Computed values

transition-state theory on r²SCAN+rVV10 (no better than guessing on published processes) gives the initial uptake of tetrakis(dimethylamido)hafnium after the inhibitor butanethiol (100 Pa; a full layer wherever it stays) on TiN(111), with a full layer of NH in the places of the next N versus amorphous HfO2 with 6.7 OH per nm² (precursor at 10 Pa) (remark: this method missed its lab check on sticking probabilities; first steps on ideal surfaces, not a film's selectivity; one patch of a glass that a learned potential made; the limits are for a further step that takes 1 s or no time; this approach missed its lab check on selectivity; uptake on HfO2 may be too low) a lower limit of log10 of the uptake rate on NH-covered TiN over that on HfO2 (150 °C) of -7.2, a lower limit of log10 of the uptake rate on NH-covered TiN over that on HfO2 (250 °C) of -7.5, a upper limit of log10 of the uptake rate on NH-covered TiN over that on HfO2 (150 °C) of -2.9 and a upper limit of log10 of the uptake rate on NH-covered TiN over that on HfO2 (250 °C) of -1.8.